Calculated properties

Task: estimate the DFT (r2SCAN) result for InBN2 (P-4m2) (at 3 GPa).
Answer: volume 9.9 Å³ per atom

Q: What does optB88-vdW give for MgLaGe2 (P4/mmm) (lattice fixed to that of MgLaSn2)?
A: The average DOS within approximately ±0.2 eV of the Fermi level is 0.584 states/eV per atom and the Fermi velocity averaged over the Fermi surface is 6.546 10⁵ m/s.

Task: estimate the HSE06+D3 result for InCl2Br (C2/m) (+1.5% shear, axes [010] and [001]) (remark: without LO-TO splitting).
Answer: highest phonon wavenumber at q = 0 (without LO–TO splitting) 280 cm^-1

Task: estimate the DFT (r2SCAN) result for Lu2NbPO8 (P-42m).
Answer: E_f -3.24 eV per atom

Task: estimate the rVV10 result for HfSnPtSe6 (R3) (under 1.5 GPa pressure) (remark: without LO-TO splitting).
Answer: highest phonon wavenumber at q = 0 (without LO–TO splitting) 211 cm^-1

Q: What does revTPSS give for YNiSi (P4/nmm) (remark: doubtful: it includes the strain energy of another functional's geometry)?
A: The E_f is -0.85 eV per atom.

Q: What does HISS give for CaMgGe (P6_3/mmc) (lattice fixed to that of CaZnGe) (remark: doubtful)?
A: The calculated energy band gap is 0.58 eV.

Task: estimate the DFT (PBEsol) result for ordered In0.6Ga0.2Al0.2As (R3m).
Answer: stiffness matrix element C44 26.89 GPa, ν_VRH 0.284, Vickers hardness (empirical model) 4.580 GPa, speed of sound (longitudinal, polycrystalline) 4.395 km s⁻¹, transverse sound velocity vt of the polycrystalline aggregate 2.412 km s⁻¹ and Debye temperature (elastic) 270.3 K

Task: estimate the LDA (VWN) result for Ba2Au2Sn (Immm) (+3% (100) biaxial strain).
Answer: average DOS within approximately ±0.2 eV of the Fermi level 0.409 states/eV per atom

Task: estimate the vdW-DF result for ordered ScTe0.5S0.5 (R3m) (remark: doubtful: the average over energy may be far from the value at the Fermi level itself, and can even change the other way).
Answer: average DOS within approximately ±0.2 eV of the Fermi level 0.295 states/eV per atom

Q: What does DFT (r2SCAN) give for VAl2W3 (P4/mmm)?
A: The minimum optical phonon frequency ω_min at the Γ point (imaginary modes negative) is 103.0 cm^-1.

Task: estimate the r2SCAN0+SOC result for CuHg2GaS4 (I-42m).
Answer: calculated lowest direct bandgap 2.034 eV

Q: What does hybrid DFT (HSE06) give for RbLiO (P4/nmm) (on the lattice of KLiO)?
A: The calculated energy band gap is 4.71 eV.

Task: estimate the DFT (LDA) result for Ti2ZrS4Se2 (P3m1) (-1% (0001) biaxial strain).
Answer: average DOS within approximately ±0.2 eV of the Fermi level 0.259 states/eV per atom, energy relative to the unstrained structure 2.053 meV per atom and average of the two in-plane principal stresses (tension taken as positive) -1.524 GPa

Q: What does DFT (PBEsol) give for Pd4ZnCuAl2 (Cmmm)?
A: The volume is 13.6 Å³ per atom.

Task: estimate the TM result for TaAl (P-6m2).
Answer: E_f -0.19 eV per atom
Experimentally, TaAl (phase not stated) has a formation enthalpy of -19.2 kcal/mol (298 K).